Calculated properties

CH2CH2OH on CH2CHCH2-precovered Ru(0001) (2.9 CH2CHCH2/nm²), supercell area of 1.02 nm²
functional: rev-vdW-DF2
net Bader charge on the adsorbate: -0.33 e
work function change on adsorption: -0.21 eV
highest harmonic wavenumber of the adsorbate: 3275 cm-1